Simulation summary

Formula	Functional	Al-C distance in the transition state (breaking bond) [Å]	Magnitude of the transition state's imaginary frequency (rigid slab) [cm-1]	Net Bader charge on the adsorbate in the transition state [e]	Zero-point correction to the forward barrier [eV]
reaction Al(CH3)2(Cp)* → Al(CH3)(Cp)* + CH3* on Al/Sc-terminated Al3Sc(111)	rev-vdW-DF2	2.43	166	-1.09	-0.02